{"compound": "B3AlP2As2", "space_group": "Cm", "method": "DFT-PBEsol", "ΔH_f [eV atom⁻¹]": -0.09}
{"compound": "ScTaFe3Pt3", "space_group": "P-4m2", "system": "(001) in-plane biaxial strain of +2%, no out-of-plane cell relaxation", "method": "AM05", "density of states N(E) averaged over approximately E_F ± 0.2 eV [states/eV per atom]": 0.672, "spin polarization P close to the Fermi level [%]": -88.54, "largest single-site spin moment (m_max) [μB]": 2.249}
{"compound": "hexagonal cadmium selenide", "system": "+3% axial strain along [0001] at fixed cross-section", "method": "PBE+D3", "E(ε) − E(0) [meV/atom]": 5.372, "σ_uniaxial (tensile > 0) [GPa]": 2.241}
{"compound": "PtMnSb", "space_group": "F-43m", "method": "DFT (LDA)", "net magnetic moment μ [μB/atom]": 1.33, "experiment": "saturation moment per atom = 1.33 μB (C1_b half-Heusler)"}
{"compound": "B1 lead(II) sulfide", "method": "GW (G₀W₀@LDA)", "calculated band gap E_g [eV]": 0.68, "experiment": "band gap = 0.4 eV (298 K)"}
{"compound": "vacancy-ordered double perovskite cesium hexaiodoplatinate", "method": "r2SCAN+rVV10", "remark": "doubtful", "hole effective mass (harmonic mean over directions) [m₀]": 0.800}
{"compound": "Ca2Co3P4", "space_group": "I4/mmm", "method": "DFT-PBE", "ΔH_f [eV atom⁻¹]": -0.74}
{"compound": "willemite-II silicon nitride", "method": "DFT-PBE", "remark": "doubtful: the k-points may have missed a band edge, or a crossing of bands", "electron band mass [m₀]": 0.83, "experiment": "Si3N4 (amorphous): electron mass = 0.5 m_e (film, approximate value)"}